Simulation summary

Task: estimate the r²SCAN result for an O atom (bonded to 3 In and 1 Zn; 1.74 Å from the defect) at an O vacancy holding two H (charge +2; as one H on metal and a hydroxyl; the missing O was bonded to 2 In and 2 Zn; nearest metals In at 2.1 Å, In at 2.2 Å, Zn at 2.6 Å, Zn at 3.1 Å and Zn at 3.2 Å) in amorphous phase of In-Ga-Zn-O with 2:1:3 cation stoichiometry (remark: such values missed their lab check; a learned potential made the glass).
Answer: nuclear quadrupole coupling constant C_Q of ¹⁷O -1.35 MHz and EFG asymmetry parameter η 0.23

Task: estimate the HSE06 on r2SCAN geometries result for an O atom (of a hydroxyl; neighbours Zn at 2.05 Å (which has 4 O), Ga at 2.08 Å (5 O), Zn at 2.15 Å (4 O); H at 0.978 Å; 0.98 Å from the defect) at interstitial H (charge +1; as a hydroxyl; nearest metals Zn at 2.4 Å, Ga at 2.4 Å, Zn at 2.4 Å, Ga at 2.6 Å and Zn at 3.0 Å) in amorphous Ga-Zn oxide (Ga:Zn = 1:1) (remark: such values missed their lab check; a learned potential made the glass).
Answer: nuclear quadrupole coupling constant C_Q of ¹⁷O -5.67 MHz and EFG asymmetry parameter η 0.28

Task: estimate the HSE06 on r2SCAN geometries result for an O atom (bonded to 2 In and 1 Ga; 2.92 Å from the defect) at an O vacancy holding one H (charge +1; as H on metal; the missing O was bonded to 1 In and 2 Ga; nearest metals Ga at 1.7 Å, Ga at 1.8 Å, In at 2.6 Å, Ga at 3.3 Å and In at 3.7 Å) in amorphous indium gallium oxide with an atomic In:Ga ratio of 1:5 (remark: such values missed their lab check; a learned potential made the glass).
Answer: nuclear quadrupole coupling constant C_Q of ¹⁷O 5.03 MHz

Task: estimate the r²SCAN result for an O atom (bonded to 2 Ga and 1 Zn; 2.60 Å from the defect) at interstitial H (charge +1; as a hydroxyl; nearest metals Ga at 2.5 Å, In at 2.6 Å, In at 2.7 Å, Ga at 2.9 Å and Zn at 3.0 Å) in amorphous phase of In-Ga-Zn-O with 1:1:2 cation stoichiometry (remark: such values missed their lab check; a learned potential made the glass).
Answer: nuclear quadrupole coupling constant C_Q of ¹⁷O 4.98 MHz and EFG asymmetry parameter η 0.85

Task: estimate the LAK on r2SCAN geometries result for an O atom (bonded to 3 Ga; 3.68 Å from the defect) at interstitial H (charge -1; as a hydroxyl; nearest metals Ga at 2.5 Å, In at 2.7 Å, Ga at 2.8 Å, Ga at 3.0 Å and In at 3.1 Å) in amorphous In-Ga oxide (In:Ga = 1:2) (remark: such values missed their lab check; a learned potential made the glass; metals trap two of the electrons, and in HSE06 such forms are almost never as stable as charge +1).
Answer: nuclear quadrupole coupling constant C_Q of ¹⁷O 5.61 MHz

Q: What does HSE06 on r2SCAN geometries give for an O atom (bonded to 1 Ga and 2 Zn at 1.81 to 1.91 Å) in amorphous phase of In-Ga-Zn-O with 3:1:1 cation stoichiometry (non-defective cell, melt-quench realization 6) (remark: such values missed their lab check; a learned potential made the glass)?
A: The nuclear quadrupole coupling constant C_Q of ¹⁷O is 5.36 MHz.

Task: estimate the HSE06 on r2SCAN geometries result for an O atom (bonded to 2 In, 1 Ga and 1 Zn at 1.88 to 2.24 Å) in amorphous phase of In-Ga-Zn-O with 3:2:1 cation stoichiometry (non-defective cell, melt-quench realization 3) (remark: such values missed their lab check; a learned potential made the glass).
Answer: nuclear quadrupole coupling constant C_Q of ¹⁷O -2.76 MHz

Q: What does HSE06 on r2SCAN geometries give for an O atom (bonded to 4 In; 3.95 Å from the defect) at an O vacancy (charge +2; the missing O was bonded to 4 In; nearest metals In at 2.4 Å, In at 2.4 Å, In at 2.6 Å, In at 2.7 Å and In at 3.6 Å) in amorphous In-Zn oxide (In:Zn = 5:1) (remark: such values missed their lab check; a learned potential made the glass)?
A: The nuclear quadrupole coupling constant C_Q of ¹⁷O is 2.69 MHz.

Q: What does HSE06 on r2SCAN geometries give for an O atom (bonded to 4 In; 3.99 Å from the defect) (the higher in coupling of 2 such) at interstitial H (charge -1; as a hydroxyl; nearest metals In at 2.4 Å, In at 2.5 Å, In at 2.7 Å, In at 2.9 Å and In at 2.9 Å) in amorphous In2O3 (a-In2O3) (remark: such values missed their lab check; a learned potential made the glass; it may ionize in a larger cell; metals trap two of the electrons, and in HSE06 such forms are almost never as stable as charge +1; includes a lasting rearrangement of the glass)?
A: The nuclear quadrupole coupling constant C_Q of ¹⁷O is 3.45 MHz.

Q: What does LAK on r2SCAN geometries give for an O atom (bonded to 3 In and 1 Ga; 3.44 Å from the defect) at an O vacancy (charge +2; the missing O was bonded to 3 In and 1 Ga; nearest metals In at 1.9 Å, In at 2.2 Å, Ga at 2.4 Å, In at 2.6 Å and In at 3.3 Å) in amorphous indium gallium oxide with an atomic In:Ga ratio of 3:1 (remark: such values missed their lab check; a learned potential made the glass)?
A: The nuclear quadrupole coupling constant C_Q of ¹⁷O is 2.51 MHz.

Task: estimate the HSE06 on r2SCAN geometries result for an O atom (bonded to 1 In and 2 Ga; 3.50 Å from the defect) at an O vacancy holding one H (charge -1; as H on metal; the missing O was bonded to 4 Zn; nearest metals Zn at 1.6 Å, Zn at 1.8 Å, Zn at 1.8 Å, Zn at 2.3 Å and Zn at 3.1 Å) in amorphous phase of In-Ga-Zn-O with 1:3:6 cation stoichiometry (remark: such values missed their lab check; a learned potential made the glass; metals trap two of the electrons, and in HSE06 such forms are almost never as stable as charge +1).
Answer: nuclear quadrupole coupling constant C_Q of ¹⁷O 5.87 MHz

Task: estimate the r²SCAN result for an O atom (neighbours Zn at 1.80 Å (which has 3 O), Ga at 1.91 Å (4 O), Zn at 2.08 Å (4 O); 2.21 Å from the defect) at an O vacancy (charge +2; the missing O was bonded to 1 Ga and 3 Zn; nearest metals Ga at 2.0 Å, Zn at 2.1 Å, Zn at 2.6 Å, Zn at 2.7 Å and Ga at 3.2 Å) in amorphous Ga-Zn oxide (Ga:Zn = 1:5) (remark: such values missed their lab check; a learned potential made the glass).
Answer: nuclear quadrupole coupling constant C_Q of ¹⁷O 4.67 MHz and EFG asymmetry parameter η 0.64

Q: What does LAK on r2SCAN geometries give for an O atom (bonded to 4 Zn; 3.38 Å from the defect) at an O vacancy (charge 0; the missing O was bonded to 4 Zn; nearest metals Zn at 1.5 Å, Zn at 1.6 Å, Zn at 1.9 Å, Zn at 2.2 Å and Zn at 3.1 Å) in amorphous Ga-Zn oxide (Ga:Zn = 1:2) (remark: such values missed their lab check; a learned potential made the glass)?
A: The nuclear quadrupole coupling constant C_Q of ¹⁷O is -2.60 MHz.

Task: estimate the HSE06 on r2SCAN geometries result for an O atom (bonded to 2 In and 2 Zn; 2.83 Å from the defect) at interstitial H (charge +1; as a hydroxyl; nearest metals Zn at 2.3 Å, Zn at 2.5 Å, In at 2.7 Å, In at 2.7 Å and In at 2.7 Å) in amorphous indium zinc oxide with an atomic In:Zn ratio of 1:2 (remark: such values missed their lab check; a learned potential made the glass).
Answer: nuclear quadrupole coupling constant C_Q of ¹⁷O -4.18 MHz

Q: What does HSE06 on r2SCAN geometries give for an O atom (bonded to 2 Ga and 2 Zn; 2.68 Å from the defect) at an O vacancy (charge 0; the missing O was bonded to 1 In and 2 Ga; nearest metals Ga at 1.6 Å, In at 1.7 Å, Ga at 2.2 Å, Zn at 2.9 Å and In at 3.1 Å) in amorphous phase of In-Ga-Zn-O with 2:3:1 cation stoichiometry (remark: such values missed their lab check; a learned potential made the glass)?
A: The nuclear quadrupole coupling constant C_Q of ¹⁷O is 2.95 MHz.

Q: What does r²SCAN give for an O atom (bonded to 2 Ga and 2 Zn; to 2 Ga and 1 Zn without the defect; 2.58 Å from the defect) at an O vacancy holding two H (charge +2; as one H on metal and a hydroxyl; the missing O was bonded to 2 Ga and 1 Zn; nearest metals Ga at 1.7 Å, Zn at 2.1 Å, Ga at 2.9 Å, Ga at 3.1 Å and Zn at 3.3 Å) in amorphous In-Ga-Zn oxide (In:Ga:Zn = 1:2:1) (remark: such values missed their lab check; a learned potential made the glass; includes a lasting rearrangement of the glass; the sign means little, as η is near 1)?
A: The nuclear quadrupole coupling constant C_Q of ¹⁷O is 3.38 MHz and the EFG asymmetry parameter η is 0.95.

Task: estimate the HSE06 on r2SCAN geometries result for an O atom (bonded to 4 Ga at 1.87 to 2.22 Å) in amorphous Ga2O3 (a-Ga2O3) (non-defective cell, melt-quench realization 8) (remark: such values missed their lab check; a learned potential made the glass).
Answer: nuclear quadrupole coupling constant C_Q of ¹⁷O 4.25 MHz

Q: What does LAK on r2SCAN geometries give for an O atom (bonded to 3 In and 1 Zn; 2.38 Å from the defect) at an O vacancy holding one H (charge -1; as H on metal; the missing O was bonded to 4 In; nearest metals In at 2.0 Å, In at 2.2 Å, In at 2.3 Å, In at 2.6 Å and Zn at 3.5 Å) in amorphous indium zinc oxide with an atomic In:Zn ratio of 2:1 (remark: such values missed their lab check; a learned potential made the glass; it may ionize in a larger cell; metals trap two of the electrons, and in HSE06 such forms are almost never as stable as charge +1)?
A: The nuclear quadrupole coupling constant C_Q of ¹⁷O is 4.56 MHz.

Q: What does HSE06 on r2SCAN geometries give for an O atom (bonded to 3 Ga; 2.28 Å from the defect) at an O vacancy holding two H (charge +2; as one H on metal and a hydroxyl; the missing O was bonded to 1 In, 1 Ga and 1 Zn; nearest metals Ga at 2.1 Å, Zn at 2.2 Å, In at 2.7 Å, Ga at 2.8 Å and Zn at 3.1 Å) in amorphous phase of In-Ga-Zn-O with 1:4:1 cation stoichiometry (remark: such values missed their lab check; a learned potential made the glass)?
A: The nuclear quadrupole coupling constant C_Q of ¹⁷O is 5.97 MHz.

Task: estimate the HSE06 on r2SCAN geometries result for an O atom (bonded to 2 Ga and 2 Zn; 2.74 Å from the defect) at an O vacancy holding one H (charge -1; as H on metal; the missing O was bonded to 3 Ga; nearest metals Ga at 1.7 Å, Ga at 1.8 Å, Ga at 2.2 Å, Zn at 2.9 Å and Ga at 3.1 Å) in amorphous gallium zinc oxide with an atomic Ga:Zn ratio of 2:1 (remark: such values missed their lab check; a learned potential made the glass; metals trap two of the electrons).
Answer: nuclear quadrupole coupling constant C_Q of ¹⁷O 2.62 MHz

Task: estimate the r²SCAN result for an O atom (bonded to 3 In and 1 Ga; 3.63 Å from the defect) at interstitial H (charge -1; as a hydroxyl; nearest metals Ga at 2.4 Å, In at 2.7 Å, In at 2.8 Å, Ga at 2.8 Å and In at 3.0 Å) in amorphous indium gallium oxide with an atomic In:Ga ratio of 2:1 (remark: such values missed their lab check; a learned potential made the glass; it may ionize in a larger cell; metals trap two of the electrons, and in HSE06 such forms are almost never as stable as charge +1).
Answer: nuclear quadrupole coupling constant C_Q of ¹⁷O 3.28 MHz and EFG asymmetry parameter η 0.59

Task: estimate the HSE06 on r2SCAN geometries result for an O atom (bonded to 1 In and 2 Ga; to 1 In and 3 Ga without the defect; 2.14 Å from the defect) at an O vacancy holding two H (charge +2; as one H on metal and a hydroxyl; the missing O was bonded to 2 In and 2 Ga; nearest metals Ga at 2.0 Å, In at 2.3 Å, Ga at 2.3 Å, In at 3.0 Å and In at 3.3 Å) in amorphous indium gallium oxide with an atomic In:Ga ratio of 1:1 (remark: such values missed their lab check; a learned potential made the glass).
Answer: nuclear quadrupole coupling constant C_Q of ¹⁷O 4.32 MHz

Q: What does LAK on r2SCAN geometries give for an O atom (bonded to 1 In, 1 Ga and 2 Zn; 3.24 Å from the defect) at an O vacancy (charge +2; the missing O was bonded to 2 In and 1 Ga; nearest metals Ga at 2.3 Å, In at 2.5 Å, Zn at 2.6 Å, In at 2.9 Å and Zn at 3.2 Å) in a-InGaZnO4 (cooling rate 3 K/ps) (remark: such values missed their lab check; a learned potential made the glass; includes a lasting rearrangement of the glass)?
A: The nuclear quadrupole coupling constant C_Q of ¹⁷O is -2.76 MHz.

Task: estimate the r²SCAN result for an O atom (bonded to 4 In and 1 Zn; 2.76 Å from the defect) at an O vacancy holding one H (charge +1; as H on metal; the missing O was bonded to 2 In and 2 Zn; nearest metals Zn at 1.8 Å, In at 2.2 Å, In at 2.2 Å, Zn at 2.9 Å and Zn at 3.5 Å) in amorphous phase of In-Ga-Zn-O with 5:1:3 cation stoichiometry (remark: such values missed their lab check; a learned potential made the glass).
Answer: nuclear quadrupole coupling constant C_Q of ¹⁷O 3.86 MHz and EFG asymmetry parameter η 0.24

Task: estimate the HSE06 on r2SCAN geometries result for an O atom (bonded to 1 Ga and 2 Zn at 1.83 to 2.00 Å) in amorphous phase of In-Ga-Zn-O with 2:1:2 cation stoichiometry (non-defective cell, melt-quench realization 5) (remark: such values missed their lab check; a learned potential made the glass).
Answer: nuclear quadrupole coupling constant C_Q of ¹⁷O 2.30 MHz

Task: estimate the r²SCAN result for an O atom (bonded to 2 Ga and 1 Zn; 2.55 Å from the defect) at an O vacancy (charge 0; the missing O was bonded to 2 Ga and 1 Zn; nearest metals Ga at 1.2 Å, Ga at 1.6 Å, Zn at 2.5 Å, Ga at 3.1 Å and Ga at 3.3 Å) in amorphous Ga-Zn oxide (Ga:Zn = 5:1) (remark: such values missed their lab check; a learned potential made the glass).
Answer: nuclear quadrupole coupling constant C_Q of ¹⁷O 4.94 MHz and EFG asymmetry parameter η 0.35

Task: estimate the LAK on r2SCAN geometries result for an O atom (bonded to 4 Zn; 3.62 Å from the defect) at interstitial H (charge -1; as H on metal; nearest metals Zn at 1.7 Å, In at 1.9 Å, In at 2.8 Å, Zn at 2.8 Å and Zn at 2.9 Å) in amorphous indium zinc oxide with an atomic In:Zn ratio of 1:5 (remark: such values missed their lab check; a learned potential made the glass; usually not the lowest form at this charge; the sign means little, as η is near 1).
Answer: nuclear quadrupole coupling constant C_Q of ¹⁷O -0.63 MHz

Task: estimate the LAK on r2SCAN geometries result for an O atom (bonded to 2 In and 2 Zn; 2.90 Å from the defect) at an O vacancy holding two H (charge 0; as two H on metals; the missing O was bonded to 1 In and 2 Zn; nearest metals Zn at 1.9 Å, In at 2.1 Å, Zn at 2.1 Å, Zn at 2.8 Å and Zn at 3.0 Å) in amorphous phase of In-Ga-Zn-O with 5:1:6 cation stoichiometry (remark: such values missed their lab check; a learned potential made the glass; includes a lasting rearrangement of the glass).
Answer: nuclear quadrupole coupling constant C_Q of ¹⁷O 1.43 MHz